Simulation summary

Formula  Space group  Method  Bulk modulus [GPa]
Pd2SeS  P-4m2  r2SCAN meta-GGA  99
Ca2SnIrO6  P21/c  r2SCAN meta-GGA  177
Ag3ZnAl4  Pmn21  r2SCAN meta-GGA  96
NaCl-type tin monophosphide  -  r2SCAN meta-GGA  82
CsTi5Te8  C2/m  r²SCAN+rVV10  42
La4AsN2Te2  C2/m  r²SCAN+rVV10  53
K2Ag2ZrSe4  C222  r²SCAN+rVV10  27
FeRuIr2  P4/mmm  r2SCAN meta-GGA  295
Ni3Rh4Ge  I4/mmm  r2SCAN meta-GGA  222
CuV5O12  C2  r²SCAN+U  72
Ba8AuP5  I-4  r²SCAN+rVV10  35
Hf2Ni2Bi  P4/mbm  r2SCAN meta-GGA  139
La9Al3O2  P-3m1  r2SCAN meta-GGA  50
Hf2Zr2O  P4/mmm  r2SCAN meta-GGA  138
thallium(I) orthovanadate  Imm2  r2SCAN meta-GGA  27
ScInS2  R-3m  r2SCAN meta-GGA  53
V3MnFe2  P4/mmm  r2SCAN meta-GGA  115
RbMnPO4  P21  r²SCAN+U  38
Zr2Se2S  C2/m  r2SCAN meta-GGA  78
YRhBN  P4/nmm  r2SCAN meta-GGA  202
Y6ZnSn2  P-62m  r2SCAN meta-GGA  59
W7Mo5  C2/m  r2SCAN meta-GGA  300
Y2Sc  C2/m  r2SCAN meta-GGA  45
ZrRh6Al5  Cmmm  r2SCAN meta-GGA  205